Computed values

formula  space group  case  theory  result  measured
pyroxmangite (MnSiO3)  P-1  -  r2SCAN+U  density ρ 3.75 g/cm³; energy above the convex hull of competing phases -5 meV atom⁻¹  MnSiO3 (rhodonite, P-1): density 3.727 g/cm³
tetragonal LiPdH₂  #123  -  PBEsol  atomic volume 7.7 Å³ per atom  -
tetragonal WPd₄  #87  -  r²SCAN  modulus of rigidity 86 GPa; Young's modulus 229 GPa  -
ScZnGaGe  Pmmm  -  r²SCAN  modulus of rigidity 34.7 GPa; Young's modulus 91.7 GPa  -
orthorhombic TlCo₂Te₂  #65  -  r²SCAN  enthalpy of formation -0.07 eV atom⁻¹  -
monoclinic K₇GaSbP  #12  -  r²SCAN  net magnetic moment μ 0.00 μB/atom  -
rhombohedral Li₂MgNb₄O₈  #166  -  evGW0 from r2SCAN  minimum direct band gap (evGW0) 2.69 eV  -
tetragonal Hg₂CdZnTe₄  #121  temperature: 600, bands: hse06, carriers: holes, doping: 19  r2SCAN's bands fitted to HSE06's (with spin-orbit coupling)  input bandgap (HSE06+SOC) 0.58 eV  -